crystal; symmetry; method; excess of the least direct gap over the band gap by DD-r2SCANH [eV]
Ti(HPO3)2; P-3, #147; DD-r2SCANH; 0.06
lithium titanyl phosphate; Pnma, #62; DD-r2SCANH; 0.04
hydrogen silsesquioxane; P321, #150; DD-r2SCANH; 0.48
KYO2; R-3m, #166; DD-r2SCANH with spin-orbit coupling; 0.20
RbKCuP; Pbcm, #57; DD-r2SCANH with spin-orbit coupling; 0.01
CuTcO4; P-43m, #215; DD-r2SCANH with spin-orbit coupling; 0.07
2H-molybdenum disulfide; P6_3/mmc, #194; DD-r2SCANH with spin-orbit coupling; 0.62
ThNBr; P4/nmm; DD-r2SCANH with spin-orbit coupling; 0.08
niobium oxide dichloride; C2/m, #12; DD-r2SCANH with spin-orbit coupling; 0.11
thallium tetrafluoroaluminate; C2/c, #15; DD-r2SCANH with spin-orbit coupling; 0.29
Na2SO4; Cmcm; DD-r2SCANH; 0.24
dolomite-type BaSn(BO3)2; -; DD-r2SCANH with spin-orbit coupling; 0.30